Computed values

clausthalite (PbSe) | GW (G0W0 from PBEsol) | calculated band gap 0.75 eV; vs lab value: band gap 0.27 eV (halite)
A-type La2O3 | DD-r²SCANH+SOC | calculated band gap 6.04 eV; vs lab value: band gap 5.8 eV (hexagonal)
ordered CrRuFeIn0.5Ga0.5 in P-4m2, tetragonal, superlattice period 1 + 1 | r²SCAN+SOC | calculated band gap 0.00 eV
BaZnO2 in R-3m | HSE06 | calculated band gap 3.77 eV